Computed values

the reaction MoOCl3* + BH2* → MoOCl2* + BH2Cl* on Mo(110)
functional: harmonic transition-state theory on rev-vdW-DF2
remark: this method missed its lab check on barriers; only an estimate, as no saddle converged
log10 of the forward rate constant in s⁻¹ (200 °C, per site at unit coverages): 1.0
log10 of the forward rate constant in s⁻¹ (300 °C, per site at unit coverages): 3.0
log10 of the forward rate constant in s⁻¹ (400 °C, per site at unit coverages): 4.5
log10 of the backward rate constant in s⁻¹ (300 °C, per site at unit coverages): 8.6

reaction Ru(EtCp)(dmpd)* → Ru(CH3C(CH)CHC(CH2)CH3)(EtCp)* + H* on Ru(0001) precovered with 7.5 NH per nm², 1.59 nm² cell, dmpd: 2,4-dimethylpentadienyl
functional: harmonic transition-state theory on rev-vdW-DF2
remark: this method missed its lab check on clean surfaces' barriers; may be too fast, as any rise to the separated fragments isn't counted
log10 of the forward rate constant in s⁻¹ (200 °C): 7.9
log10 of the forward rate constant in s⁻¹ (300 °C): 8.8
log10 of the forward rate constant in s⁻¹ (400 °C): 9.4